{"formula": "(Zn, O)-codoped AlN in the layered hexagonal structure (buckling fixed at zero, 2.08% cation and 2.08% anion substitution, respectively)", "case": "stress-free, one quasi-random Al47ZnN47O cell", "xc": "r2SCAN", "remark": "not checked against measurements", "energy relative to the wurtzite phase [meV per formula unit]": 229.5}
{"formula": "HfZrO4", "sg": "P-1", "case": "H on O's site, an ordered alloy, on the 2i site with 1 Hf + 2 Zr + 1 O neighbours at a mean 2.20 Å", "xc": "r2SCAN", "remark": "this charge state isn't settled", "net atomic charge of H from Bader analysis, defect charge state -2 [e]": -0.65}